Computed values

SiO$_2$(101) (α-cristobalite, 4.9 single silanols/nm²), band of the Si-O stretch of OH bonded to Si (mixed with the bend of OH bonded to Si; motion of the slab's own bonds; the highest in wavenumber of 3 such; one mode per cell) at the reacting site after the step O-HfBr3* + H → O-HfBr2* + HBr (earlier: HfBr4 binds at O-H and loses Br as HBr), cell covering 1.6 square nanometres by rev-vdW-DF2 (remark: such values missed their lab check in r2SCAN+rVV10; the product may have lower forms) → harmonic frequency 948 1/cm